Relaxed structures from a DFT study of a Si vacancy near the interface of HfO2/SiO2 on Si(110)

They can include metastable forms and reference structures, such as a clean host or a free molecule. Learned potentials proposed many of the starting structures, and made any amorphous part.

A periodic cell (H4Hf34O130Si121, charge +1, net moment 1 μB), relaxed in HSE06:
289
Lattice="10.8885 0 0 0 11.549 0 -0.6497 0.8591 35.8661" pbc="T T T"
Si 8.007 5.623 0.2
Si 6.77 7.682 0.151
Si 2.754 9.849 0.195
Si 7.872 9.803 0.233
Si 6.468 0.18 0.422
Si 2.562 1.978 0.391
Si 1.243 0.037 0.541
Si 8.082 1.825 0.54
Si 6.681 3.723 0.452
Si 1.099 3.784 0.521
Si 2.131 5.879 0.492
O 1.074 7.092 0.918
Si 3.893 5.835 2.145
Si 10.847 7.504 2.117
Si 5.373 7.698 2.125
Si 9.444 9.543 2.087
Si 9.343 5.69 2.183
Si 3.979 9.617 2.192
Si 3.875 1.967 2.337
Si 5.25 3.876 2.305
Si 5.207 11.595 2.345
Si 9.437 1.826 2.419
Si 10.689 3.776 2.426
Si 10.798 11.466 2.43
Si 8.014 5.784 4.135
Si 1.191 7.692 4.143
Si 6.658 7.697 4.111
Si 2.595 9.586 4.135
Si 8.083 9.576 4.08
Si 7.99 1.925 4.247
Si 2.53 1.95 4.248
Si 6.645 3.872 4.202
Si 2.601 5.803 4.16
Si 6.702 11.518 4.16
Si 1.215 3.892 4.281
Si 1.26 11.518 4.289
Si 3.961 1.94 6.109
Si 5.298 3.878 6.122
Si 3.94 5.8 6.105
Si 9.367 5.808 6.074
Si 5.31 7.711 6.053
Si 10.741 7.722 6.088
Si 3.951 9.622 6.074
Si 9.366 9.633 6.078
Si 5.314 11.545 6.067
Si 10.728 11.559 6.135
Si 9.38 1.956 6.157
Si 10.733 3.894 6.191
Si 2.593 1.969 8.031
Si 6.651 3.894 8.041
Si 8.001 5.827 7.991
Si 1.235 7.747 8.01
Si 6.623 7.734 7.996
Si 2.596 9.663 8.016
Si 7.986 9.653 8.007
Si 1.24 11.586 7.998
Si 6.64 11.593 8.007
Si 8.01 1.971 8.08
Si 1.229 3.893 8.106
Si 2.59 5.814 8.055
Si -0.175 11.597 9.839
Si 9.429 5.86 9.856
Si -0.126 7.784 9.927
Si 5.254 7.755 9.922
Si 9.367 9.683 9.921
Si 5.269 11.619 9.916
Si 3.9 2.006 9.99
Si 9.417 1.988 9.986
Si -0.145 3.936 10.04
Si 5.311 3.899 9.979
Si 3.92 5.804 10.018
Si 3.911 9.693 9.99
Si 8.095 5.886 11.745
Si 6.712 7.769 11.749
Si 1.129 11.63 11.73
Si 2.386 2.061 11.834
Si 6.859 3.912 11.773
Si 6.671 11.654 11.785
Si 8.104 1.946 11.943
Si 1.238 7.756 11.857
Si 2.514 9.731 11.93
Si 8.041 9.716 11.88
Si 2.552 5.834 11.974
Si 1.038 3.962 12.107
Si 5.162 0.326 13.541
Si 5.39 4.006 13.512
Si 3.857 2.248 13.586
Si 5.397 7.925 13.656
Si 4.091 9.825 13.699
Si -0.146 11.657 13.668
Si 4.091 5.914 13.779
Si 9.273 5.918 13.757
Si -0.094 7.714 13.771
Si 9.486 9.63 13.795
Si 9.202 1.834 14.084
Si 10.433 3.923 14.126
O 1.199 11.86 14.652
H 5.942 0.522 14.761
H 8.265 6.116 14.837
O 6.351 8.319 14.937
O 3.318 2.691 15.117
O 5.65 3.873 15.183
O 0.782 7.747 15.196
O 8.732 9.329 15.237
O 3.523 5.388 15.267
O 3.848 9.636 15.331
O 8.237 1.439 15.391
O 0.204 4.193 15.647
Si 4.127 3.951 15.826
Si 7.267 9.218 15.909
O 6.849 10.773 16.153
Si 1.245 11.515 16.215
O 0.42 10.131 16.339
Si 7.613 0.579 16.638
Si 0.894 8.601 16.553
Si 3.428 9.87 16.85
O 2.701 11.316 16.865
O 0.528 1.111 17.041
Si -0.163 4.483 17.181
O 2.393 8.652 17.162
O 7.19 8.471 17.326
O 4.056 3.871 17.421
O 9.375 5.372 17.365
O 6.537 1.43 17.535
O -0.071 8.053 17.702
O 8.789 11.675 17.662
O 10.41 3.146 18.025
O 1.019 5.248 17.986
O 4.496 9.904 18.07
Si 0.486 1.925 18.404
Si 8.627 5.771 18.716
O 7.038 5.906 18.658
O 1.932 2.337 19.028
Si 6.506 1.841 19.109
O 8.964 7.351 19.17
Hf 6.85 7.972 19.157
Hf 3.641 3.741 19.335
Si 10.463 8.027 19.252
O 7.282 3.211 19.351
Hf 9.116 11.179 19.515
Si 1.218 5.545 19.587
Si 4.2 9.537 19.639
O -0.102 1.042 19.666
O 4.773 7.97 19.696
O 5.004 2.094 19.776
O 2.805 5.588 19.806
O 7.688 9.672 19.868
O 7.263 0.667 19.982
O 0.555 6.982 19.992
O 10.355 9.469 19.989
O 8.981 5.015 20.107
O 2.71 9.852 20.125
O 0.558 4.365 20.476
O 4.997 4.821 20.52
Hf 6.976 4.591 20.738
O 5.189 10.232 20.711
O 6.683 6.751 21.007
Hf 1.578 1.554 21.106
O 2.984 3.017 21.152
Hf 4.48 6.698 21.411
Hf 6.874 10.823 21.582
O 9.007 11.349 21.569
O 3.147 0.558 21.787
Hf 10.085 4.671 21.926
Hf 4.573 2.166 21.991
O 3.097 8.047 22.035
O 0.696 11.279 22.044
O 6.379 3.12 22.105
O 9.535 7.546 22.111
Hf 2.48 10.077 22.131
Hf 9.965 9.512 22.248
O 8.082 5.081 22.546
O 7.734 9.27 22.565
O 9.434 2.893 22.722
O 5.656 12.085 22.675
O 3.362 5.65 22.799
Hf 7.718 7.2 22.771
O 1.006 2.212 22.908
O 0.939 8.864 22.934
O 0.497 5.619 22.95
O 5.59 7.475 23.075
Hf 10.141 0.923 23.327
Hf 1.76 7.054 23.418
O 3.8 10.151 23.744
O 3.723 2.959 23.759
Hf 7.574 2.959 23.787
O 8.263 1.054 24.042
O 9.735 10.513 23.955
O 5.913 4.812 24.466
Hf 3.947 4.922 24.54
Hf 4.862 8.596 24.563
Hf 4.99 11.777 24.639
O 8.291 6.889 24.739
O 6.311 10.239 24.7
Hf 1.897 2.375 24.798
O 3.319 7.233 24.817
O 6.048 1.985 24.867
O 0.202 1.195 25.119
O 2.037 4.354 25.32
O 0.653 6.871 25.294
O 3.152 0.887 25.381
Hf 8.29 10.634 25.529
O 7.919 3.654 25.665
Hf 7.085 5.59 25.969
O 5.829 7.227 25.988
Hf 9.79 7.458 26.046
O 9.778 9.35 26.184
O 4.475 9.396 26.519
O 8.911 12.095 26.616
O 3.811 5.541 26.666
O 5.306 11.976 26.718
Hf 6.463 2.496 26.818
Hf 1.654 5.821 26.843
O 1.591 2.166 26.998
O 7.347 9.933 27.198
Hf -0.096 12.163 27.178
O 4.432 2.688 27.34
O 8.577 6.262 27.266
O 6.199 4.452 27.409
Hf 4.364 7.497 27.392
Hf 3.261 0.965 27.508
O 2.389 7.699 27.539
O 1.689 10.954 27.511
O 0.091 4.698 27.623
O -0.01 7.333 27.839
Hf 5.642 10.325 27.901
Hf 1.054 9.137 28.301
Hf 4.364 4.4 28.436
O -0.395 1.856 28.623
O 7.121 1.949 28.582
O 2.404 4.749 28.55
Hf 1.031 3.192 28.774
O -0.521 10.433 28.797
Hf 9.724 5.842 28.881
O 4.97 8.729 28.923
O 4.886 6.277 29.002
O 4.371 11.657 29.083
O 2.666 2.046 29.381
O 8.153 5.077 29.927
O 8.331 11.671 29.97
Si 7.523 1.503 30.074
O 1.755 9.006 30.069
O 9.7 7.299 30.205
Si 9.697 10.866 30.22
O 4.771 3.575 30.337
O 0.081 4.558 30.265
O 7.129 8.204 30.458
Hf 4.241 1.404 30.63
Hf 5.295 7.503 30.564
O 8.441 2.646 30.829
O 6.178 1.265 30.924
Si 8.625 8.153 31.029
O -0.094 11.788 30.987
Si 8.089 4.16 31.21
O 9.296 9.618 31.177
O 3.97 8.601 31.485
Si 2.38 8.753 31.546
O 4.851 5.861 31.717
Si 5.169 4.308 31.771
Si 0.058 4.278 31.855
O 0.219 2.708 31.993
O 6.77 4.22 32.097
O 1.728 7.394 32.139
O 3.492 12.029 32.172
Si -0.087 1.143 32.312
O 9.337 4.815 32.35
O 8.341 7.381 32.453
O 1.947 9.92 32.55
O 4.41 3.246 32.775
O 1.111 5.022 32.803
O 9.337 1.037 32.965
Si 2.442 11.32 33.164
O 1.12 12.249 33.268
Si 9.06 6.315 33.373
Si 1.187 6.565 33.379
O -0.372 6.851 33.708
Si 4.352 2.985 34.402
Si 8.913 0.947 34.514
O 8.21 6.034 34.677
O 2.975 11.051 34.679
O 8.039 11.147 34.732
O 1.97 6.867 34.761
O 5.078 1.613 34.884
O 2.806 2.926 34.86
H 5.182 8.505 34.855
O 8.189 2.335 34.951
O 5.074 4.308 34.993
H -0.482 4.518 35.226
O -0.614 12.37 35.321

A periodic cell (H4Hf34O130Si121), relaxed in HSE06:
289
Lattice="10.8885 0 0 0 11.549 0 -0.6497 0.8591 35.8661" pbc="T T T"
Si 2.649 9.839 0.062
Si 6.769 7.788 0.225
Si 8.138 5.844 0.319
Si 7.934 9.922 0.275
Si 6.808 3.871 0.43
Si 1.291 0.187 0.539
Si 6.54 0.283 0.493
Si 2.702 2.109 0.523
Si 8.15 1.957 0.562
Si 1.913 4.266 1.035
O 1.065 7.406 1.138
Si 5.207 7.581 2.073
Si 3.893 9.563 2.124
Si 3.761 5.533 2.22
Si 9.427 9.678 2.179
Si 9.399 5.793 2.324
Si 10.792 7.682 2.305
Si 4.03 1.909 2.426
Si 9.603 2.005 2.375
Si 5.399 3.836 2.359
Si 0.021 3.978 2.439
Si 5.244 11.488 2.368
Si -0.042 11.568 2.436
Si 6.594 7.677 4.076
Si 8.047 9.579 4.126
Si 8.099 1.959 4.216
Si 8.037 5.816 4.225
Si 2.613 9.617 4.151
Si 6.746 11.547 4.18
Si 2.589 1.985 4.288
Si 6.729 3.876 4.271
Si 2.611 5.797 4.277
Si 1.224 7.722 4.256
Si 1.297 11.561 4.306
Si 1.233 3.909 4.418
Si 5.333 7.738 6.075
Si 9.373 9.631 6.11
Si 3.992 9.663 6.08
Si 5.359 11.59 6.095
Si 10.75 11.562 6.147
Si 9.399 1.949 6.187
Si 3.991 1.967 6.16
Si 5.335 3.896 6.161
Si 3.98 5.824 6.175
Si 9.386 5.833 6.156
Si 10.768 7.737 6.178
Si 10.726 3.895 6.281
Si 6.644 7.758 8.021
Si 2.632 9.688 8.031
Si 8.009 9.672 8.046
Si 1.259 11.594 8.015
Si 6.66 11.608 8.047
Si 2.608 1.983 8.068
Si 8.027 1.981 8.107
Si 6.676 3.909 8.082
Si 2.615 5.826 8.108
Si 8.015 5.849 8.053
Si 1.272 7.77 8.073
Si 1.248 3.908 8.167
Si 9.45 5.883 9.904
Si 5.27 7.772 9.942
Si -0.154 11.611 9.856
Si 3.916 2.018 10.024
Si 9.439 2.003 10.006
Si 5.33 3.91 10.013
Si -0.103 7.805 9.973
Si 3.931 9.71 10.015
Si 9.387 9.701 9.956
Si 5.287 11.633 9.954
Si -0.13 3.955 10.085
Si 3.942 5.817 10.06
Si 1.143 11.642 11.747
Si 6.882 3.924 11.798
Si 8.108 5.905 11.783
Si 6.726 7.787 11.768
Si 6.691 11.67 11.82
Si 2.394 2.074 11.855
Si 1.259 7.771 11.893
Si 8.057 9.73 11.911
Si 8.127 1.958 11.96
Si 2.567 5.847 12.005
Si 2.532 9.748 11.952
Si 1.053 3.976 12.142
Si 5.406 4.021 13.527
Si 5.174 0.348 13.566
Si 3.867 2.266 13.596
Si 5.407 7.942 13.668
Si 4.106 9.846 13.72
Si -0.132 11.659 13.683
Si 4.107 5.93 13.795
Si 9.287 5.93 13.79
Si -0.076 7.723 13.796
Si 9.498 9.634 13.822
Si 9.222 1.842 14.097
Si 10.447 3.932 14.143
O 1.224 11.845 14.655
H 5.922 0.57 14.802
H 8.288 6.128 14.877
O 6.367 8.318 14.947
O 3.325 2.709 15.123
O 5.661 3.884 15.197
O 0.808 7.759 15.214
O 3.539 5.406 15.281
O 8.748 9.326 15.263
O 3.855 9.658 15.35
O 8.239 1.45 15.388
O 0.221 4.201 15.659
Si 4.136 3.965 15.835
Si 7.275 9.221 15.923
O 6.852 10.778 16.135
Si 1.25 11.523 16.224
O 0.427 10.14 16.362
Si 7.611 0.584 16.63
Si 0.908 8.611 16.573
Si 3.437 9.89 16.869
O 2.701 11.333 16.888
O 0.517 1.134 17.013
Si -0.169 4.494 17.188
O 2.406 8.668 17.181
O 7.184 8.483 17.34
O 4.061 3.881 17.424
O 9.368 5.382 17.352
O 6.532 1.431 17.523
O 8.788 11.674 17.645
O -0.063 8.05 17.706
O 10.391 3.154 18.022
O 1.009 5.259 17.993
O 4.509 9.925 18.082
Si 0.47 1.931 18.389
O 7.028 5.913 18.646
Si 8.616 5.779 18.703
O 1.916 2.341 19.005
Si 6.497 1.841 19.1
O 8.958 7.355 19.159
Hf 6.834 7.974 19.175
O 7.274 3.212 19.335
Hf 3.632 3.748 19.335
Si 10.455 8.027 19.254
Hf 9.104 11.168 19.501
O -0.114 1.032 19.638
Si 1.21 5.554 19.594
Si 4.201 9.533 19.645
O 4.753 7.959 19.677
O 4.992 2.094 19.754
O 2.797 5.597 19.804
O 7.689 9.666 19.87
O 7.25 0.66 19.966
O 0.548 6.99 20
O 10.351 9.469 19.983
O 8.972 5.018 20.088
O 2.711 9.859 20.118
O 0.547 4.38 20.479
O 4.986 4.83 20.502
Hf 6.965 4.6 20.719
O 5.203 10.197 20.718
O 6.673 6.762 21.003
Hf 1.574 1.528 21.077
O 2.972 3.005 21.125
Hf 4.458 6.698 21.412
O 9.002 11.344 21.54
Hf 6.877 10.824 21.592
O 3.138 0.547 21.79
Hf 10.068 4.696 21.922
Hf 4.561 2.168 21.979
O 3.061 8.033 22.019
O 0.687 11.266 22.005
O 6.361 3.125 22.069
O 9.515 7.525 22.103
Hf 2.456 10.064 22.129
Hf 9.954 9.502 22.246
O 8.055 5.086 22.522
O 7.741 9.267 22.576
O 5.632 12.076 22.631
O 9.411 2.925 22.701
O 0.976 2.222 22.836
O 3.353 5.647 22.784
Hf 7.703 7.188 22.793
O 0.918 8.853 22.941
O 0.481 5.614 22.974
O 5.571 7.462 23.077
Hf 10.104 0.938 23.265
Hf 1.742 7.047 23.438
O 3.716 2.972 23.719
O 3.757 10.111 23.74
Hf 7.545 2.974 23.759
O 8.209 1.051 23.93
O 9.735 10.547 23.915
O 5.931 4.784 24.447
Hf 3.966 4.916 24.52
Hf 4.849 8.574 24.583
O 6.256 10.214 24.643
Hf 4.93 11.759 24.583
Hf 1.857 2.389 24.745
O 8.281 6.839 24.746
O 6.016 1.959 24.809
O 3.296 7.202 24.817
O 0.151 1.24 25.041
O 3.089 0.886 25.271
O 2.035 4.373 25.255
O 0.629 6.884 25.343
Hf 8.242 10.629 25.465
O 7.905 3.62 25.646
Hf 7.092 5.552 26.001
O 5.812 7.193 25.99
Hf 9.752 7.436 26.105
O 9.682 9.324 26.073
O 4.434 9.342 26.529
O 8.862 12.117 26.516
O 3.837 5.504 26.639
O 5.207 11.924 26.633
Hf 6.412 2.447 26.755
Hf 1.688 5.763 26.794
O 1.549 2.193 26.912
Hf -0.143 0.662 27.1
O 7.298 9.955 27.129
O 4.386 2.672 27.244
O 8.539 6.242 27.301
Hf 3.189 0.947 27.416
O 6.195 4.384 27.407
Hf 4.357 7.455 27.413
O 1.664 10.978 27.355
O 0.092 4.784 27.609
O 2.358 7.638 27.554
Hf 5.605 10.315 27.881
O -0.183 7.522 27.965
Hf 1.046 9.174 28.211
Hf 4.361 4.332 28.418
O 6.909 1.718 28.489
O -0.463 1.922 28.516
O 2.416 4.693 28.485
O -0.508 10.563 28.613
Hf 0.985 3.214 28.773
O 5.067 8.674 28.919
Hf 9.697 5.84 28.977
O 4.865 6.214 28.999
O 4.255 11.589 28.989
O 2.591 1.989 29.28
O 8.181 4.793 29.732
O 8.185 11.473 29.807
Si 7.38 1.305 29.97
O 1.713 9.159 29.989
Si 9.655 10.873 30.042
O 0.164 4.589 30.217
O 4.654 3.468 30.323
Hf 4.143 1.325 30.539
O 9.528 7.035 30.527
Hf 5.246 7.414 30.598
O 8.352 2.386 30.653
O 7.082 8.063 30.737
O 6.059 1.07 30.856
O 9.407 9.537 30.876
O -0.241 11.845 30.879
Si 8.119 3.924 31.079
Si 8.618 8.168 31.2
O 3.798 8.418 31.425
Si 2.227 8.707 31.463
Si 5.162 4.203 31.732
O 4.85 5.759 31.699
O 0.435 2.689 31.846
Si -0.03 4.247 31.817
O 6.747 4.032 31.901
O 1.364 7.418 31.91
O 9.283 4.353 32.134
O 3.403 11.976 32.085
Si -0.107 1.192 32.207
O 1.913 9.841 32.554
O 4.423 3.236 32.829
O 8.515 8.076 32.814
O 9.351 1.19 32.95
O 0.776 5.171 32.885
Si 2.377 11.279 33.097
Si 0.688 6.787 33.24
O 1.026 12.153 33.182
Si 9.502 7.567 33.965
Si 8.965 1.117 34.509
Si 4.42 3.07 34.455
O 1.466 7.515 34.545
O 2.939 11.094 34.612
H 5.302 8.564 34.844
O 10.135 8.859 34.781
O 8.17 11.281 34.821
O 8.147 2.451 34.935
O 5.127 1.699 34.973
O 2.886 3.043 34.959
O 5.175 4.402 35.001
O 8.625 6.649 34.981
O -0.544 1.18 35.305
Si 0.739 8.706 35.457
H 0.747 5.683 35.643

A periodic cell (H4Hf34O130Si121, charge -1, net moment 1 μB), relaxed in HSE06:
289
Lattice="10.8885 0 0 0 11.549 0 -0.6497 0.8591 35.8661" pbc="T T T"
Si 6.735 8.001 0.231
Si 6.754 4.018 0.329
Si 8.088 6.036 0.297
Si 2.521 9.89 0.282
Si 7.909 10.068 0.38
Si 6.494 0.405 0.543
Si 8.086 2.082 0.518
Si 2.565 2.168 0.478
Si 0.988 3.899 0.524
Si 1.208 0.25 0.563
Si 3.704 6.131 1.925
Si 5.247 7.966 2.119
Si 10.83 8.031 2.088
Si 5.229 4.223 2.178
Si 3.866 9.884 2.225
Si 9.37 6.135 2.296
Si 9.323 9.855 2.298
Si 10.708 0.219 2.436
Si 5.156 0.286 2.412
Si 9.399 2.163 2.427
Si 3.908 2.265 2.369
Si 10.629 4.137 2.455
Si 2.501 6.101 4.056
Si 6.554 7.945 4.122
Si 1.066 7.982 4.143
Si 6.6 0.256 4.249
Si 2.498 2.228 4.248
Si 7.902 2.209 4.228
Si 6.567 4.178 4.154
Si 7.964 6.065 4.175
Si 2.516 9.836 4.182
Si 7.934 9.869 4.187
Si 1.215 0.245 4.272
Si 1.172 4.165 4.283
Si 3.846 6.05 6.037
Si 5.222 0.263 6.137
Si 10.662 0.258 6.116
Si 3.884 2.203 6.138
Si 9.312 2.208 6.139
Si 5.224 4.137 6.088
Si 9.309 6.059 6.112
Si 5.226 7.951 6.066
Si 10.696 7.963 6.126
Si 3.881 9.873 6.106
Si 9.302 9.867 6.12
Si 10.676 4.14 6.191
Si 1.168 0.25 7.995
Si 6.584 0.262 8.047
Si 6.586 4.112 8.018
Si 2.528 6.025 8.03
Si 7.944 6.039 8.018
Si 6.562 7.944 8
Si 1.173 7.959 8.042
Si 2.53 9.878 8.042
Si 7.926 9.867 8.041
Si 2.519 2.187 8.05
Si 7.952 2.191 8.075
Si 1.16 4.109 8.114
Si 10.653 11.777 9.845
Si 9.367 6.044 9.885
Si 5.202 7.934 9.927
Si 5.221 0.254 9.959
Si 3.844 2.186 9.998
Si 9.357 2.172 9.989
Si 5.262 4.076 9.968
Si 10.682 4.12 10.047
Si 3.868 5.98 9.998
Si 10.707 7.964 9.952
Si 3.863 9.876 10.005
Si 9.307 9.862 9.952
Si 1.082 11.774 11.732
Si 2.332 2.21 11.837
Si 6.808 4.059 11.774
Si 8.044 6.034 11.777
Si 6.658 7.916 11.76
Si 6.623 11.808 11.834
Si 1.203 7.907 11.856
Si 2.48 9.883 11.947
Si 7.988 9.862 11.913
Si 8.064 2.094 11.959
Si 2.507 5.979 11.965
Si 0.989 4.109 12.103
Si 5.334 4.131 13.507
Si 5.117 0.462 13.594
Si 3.801 2.372 13.587
Si 5.345 8.034 13.664
Si 4.057 9.949 13.722
Si -0.169 11.731 13.682
Si 4.031 6.032 13.784
Si 9.243 6.019 13.78
Si -0.116 7.808 13.757
Si 9.444 9.71 13.811
Si 9.186 1.918 14.088
Si 10.405 4.013 14.124
O 1.189 11.865 14.668
H 5.839 0.697 14.847
H 8.266 6.235 14.883
O 6.303 8.359 14.964
O 3.267 2.81 15.122
O 5.607 3.989 15.178
O 0.79 7.821 15.166
O 3.482 5.503 15.284
O 8.709 9.353 15.256
O 8.231 1.485 15.398
O 3.813 9.729 15.354
O 0.205 4.232 15.642
Si 4.088 4.06 15.829
Si 7.241 9.244 15.924
O 6.825 10.805 16.126
Si 1.221 11.536 16.234
O 0.393 10.157 16.389
Si 0.889 8.626 16.547
Si 7.612 0.594 16.623
Si 3.409 9.907 16.881
O 2.66 11.345 16.932
O 0.492 1.151 17.02
Si -0.156 4.494 17.18
O 2.383 8.676 17.168
O 7.171 8.503 17.348
O 4.04 3.937 17.423
O 9.375 5.37 17.358
O 6.545 1.43 17.537
O 8.782 11.654 17.64
O -0.073 8.02 17.669
O 10.416 3.166 18.039
O 1.031 5.253 17.981
O 4.489 9.905 18.089
Si 0.481 1.933 18.404
Si 8.636 5.751 18.717
O 7.047 5.889 18.661
O 1.939 2.315 19.011
Si 6.535 1.806 19.117
O 8.982 7.327 19.162
Hf 6.86 7.943 19.176
Si 10.483 7.997 19.224
Hf 3.665 3.715 19.339
O 7.321 3.171 19.358
Hf 9.137 11.134 19.487
O -0.096 1.014 19.645
Si 1.24 5.533 19.582
O 4.784 7.906 19.676
Si 4.232 9.48 19.652
O 5.029 2.058 19.758
O 2.824 5.549 19.811
O 7.737 9.622 19.884
O 7.287 0.618 19.976
O 0.59 6.979 19.972
O 10.389 9.433 19.963
O 8.993 4.993 20.101
O 2.751 9.798 20.156
O 0.566 4.374 20.477
O 5.023 4.792 20.51
Hf 6.997 4.555 20.737
O 5.262 10.13 20.711
O 6.71 6.731 21.036
Hf 1.633 1.447 21.072
O 3.018 2.934 21.128
Hf 4.519 6.649 21.445
O 9.056 11.277 21.53
Hf 6.938 10.756 21.598
O 3.192 12.021 21.819
Hf 10.104 4.67 21.934
Hf 4.605 2.096 21.988
O 3.114 7.961 22.039
O 0.744 11.187 21.988
O 6.4 3.061 22.075
O 9.561 7.434 22.117
Hf 10.015 9.423 22.231
Hf 2.507 9.986 22.166
O 8.08 5.025 22.53
O 7.82 9.207 22.61
O 5.676 11.992 22.629
O 9.467 2.888 22.714
O 1.034 2.146 22.821
O 3.428 5.571 22.806
Hf 7.751 7.114 22.837
O 0.968 8.767 22.948
O 0.543 5.539 22.999
O 5.628 7.39 23.145
Hf 10.162 0.874 23.24
Hf 1.806 6.963 23.465
O 3.778 2.89 23.725
Hf 7.594 2.891 23.761
O 3.798 9.984 23.797
O 8.25 0.965 23.87
O 9.833 10.487 23.889
O 6.001 4.66 24.485
Hf 4.037 4.842 24.557
O 6.295 10.093 24.635
Hf 4.987 11.649 24.579
Hf 1.943 2.285 24.741
Hf 4.901 8.465 24.684
O 6.071 1.844 24.812
O 8.363 6.663 24.771
O 3.358 7.078 24.849
O 0.223 1.136 25.009
O 3.155 0.756 25.25
O 2.14 4.263 25.304
O 0.739 6.787 25.373
Hf 8.298 10.488 25.385
O 7.974 3.483 25.661
Hf 7.179 5.405 26.046
O 5.899 7.057 26.041
O 9.69 9.131 25.954
Hf 9.838 7.269 26.135
O 8.931 11.961 26.453
O 5.263 11.763 26.638
O 3.948 5.412 26.699
O 4.566 9.198 26.673
Hf 6.451 2.301 26.754
Hf 1.81 5.688 26.842
O 1.641 2.012 26.866
Hf -0.071 12.011 27.041
O 7.392 9.825 27.056
O 4.434 2.539 27.231
Hf 3.286 0.763 27.419
O 6.277 4.221 27.443
O 8.616 6.098 27.36
O 1.749 10.799 27.393
O 0.191 4.666 27.561
Hf 4.547 7.321 27.55
O 2.523 7.529 27.664
O -0.059 7.374 27.986
Hf 5.798 10.206 27.976
Hf 1.165 9.007 28.312
O -0.39 1.715 28.447
O 6.822 1.485 28.486
Hf 4.442 4.171 28.46
O 2.498 4.538 28.499
O -0.51 10.359 28.489
Hf 1.072 3.013 28.647
Hf 9.8 5.63 29.02
O 5.522 8.472 28.996
O 4.291 11.398 29.026
O 5.016 6.03 29.09
O 2.658 1.806 29.252
O 8.004 11.169 29.656
O 8.281 4.582 29.772
Si 9.495 10.554 29.849
Si 7.306 1.06 29.957
O 0.18 4.227 30.094
O 1.799 8.946 30.11
O 4.723 3.255 30.334
O 9.244 9.134 30.484
Hf 4.095 1.107 30.609
O 8.348 2.108 30.565
O 9.766 6.712 30.659
Hf 5.523 7.183 30.719
O -0.514 11.459 30.829
O 6.026 0.844 30.904
Si 8.218 3.641 31.077
O 7.339 7.555 31.376
Si 8.93 7.866 31.413
O 4.046 8.262 31.357
Si 2.456 8.398 31.507
O 0.477 2.165 31.617
Si 0.117 3.74 31.659
Si 5.253 3.982 31.743
O 4.966 5.544 31.73
O 1.792 6.959 31.842
O 6.844 3.775 31.904
Si -0.24 0.793 32.13
O 9.463 3.925 32.093
O 3.253 11.744 32.117
O 1.317 4.455 32.467
O 2.134 9.409 32.705
O 4.435 3.075 32.825
O 9.273 1.067 32.928
O 9.433 8.258 32.923
Si 1.318 5.982 33.032
O 0.808 11.592 33.074
Si 2.284 10.952 33.154
O -0.251 6.102 33.404
Si 9.915 7.329 34.171
O 2.191 6.292 34.373
Si 8.976 1.166 34.516
Si 4.354 3.078 34.464
O 2.732 10.962 34.714
O 8.143 2.499 34.928
O 2.814 3.114 34.945
O 5.142 4.433 34.904
H 5.215 8.844 34.882
O 5.024 1.712 35.019
O 8.588 6.894 34.966
O 8.22 11.346 34.95
O -0.463 1.312 35.171
O 0.236 7.818 35.18
H 10.227 4.415 35.337
Si 1.398 6.741 35.782
